Simulation summary

r²SCAN predicts that tetragonal Fe₁₄CoNi (I4/mmm) (+1% (001) biaxial strain) has a D(E) averaged from about 0.4 eV below to about 0.4 eV above EF of 0.533 states/eV per atom, a spin polarisation near the Fermi level of -41.76 % and a maximum site-projected spin moment of 2.724 μ_B.
r²SCAN predicts that monoclinic MnO (Cm) (at a pressure of 8 GPa) has a total magnetic moment per atom of 0.0 μB/atom.